Calculations on ordered Rb0.5K0.5SbS2 (100) [C2, #5] (7.6 Å slab) with AM05 yield a conduction band minimum below the vacuum level of 1.94 eV. Calculations on InGaBP3 (010) [Cm, #8] (7.3 Å slab) with DFT-PBEsol yield a conduction band minimum below the vacuum level of 4.57 eV.